r²SCAN gives Lu2Co3Al (R-3m, no. 166) an average volume per atom of 16 Å³ per atom.